## Au$_{5}$Cu (P4/mmm)
DFT (r2SCAN) results
shear modulus G: 19.6 GPa
modulus of elasticity: 56.4 GPa
Poisson's ratio: 0.44
density: 17.5 g/cm3
bulk modulus of elasticity: 155 GPa
universal elastic anisotropy index: 2.2

## Zn$_{3}$RhSc$_{2}$ (R$\bar{3}$m)
DFT (r2SCAN) results
Sc-3d N(E$_{F}$) per eV per Sc atom: 0.99
Rh-4d N(E$_{F}$) per eV per Rh atom: 0.70
Zn-3d N(E$_{F}$) per eV per Zn atom: 0.022

## Zn$_{2}$Cu$_{3}$Ti$_{4}$ (C2/m)
DFT (r2SCAN) results
Ti-3d N(E$_{F}$) per eV per Ti atom: 1.06
Cu-3d N(E$_{F}$) per eV per Cu atom: 0.16
Zn-3d N(E$_{F}$) per eV per Zn atom: 0.018

## Rh$_{3}$RuZr$_{4}$ (P4/mmm)
DFT (r2SCAN) results
free-carrier plasma energy without interband screening: 5.68 eV
position of the lowest plasmon resonance: 11.42 eV
LSPR quality factor −ε′/ε″ (λ = 633 nm): 0.10
total solar absorptance of an opaque surface: 41 %
visible light transmittance of a 10 nm film: 38 %
bandwidth of hyperbolic dispersion: 0.00 eV